{"formula": "PbBrI", "sg": "R3m", "case": "+2.4% isotropic strain within the (0001) plane", "xc": "rev-vdW-DF2", "volume [Å3/atom]": 39.8}
{"formula": "HfTi2PbO6", "sg": "R32", "xc": "DFT (PBE)", "volume [Å3/atom]": 12.1}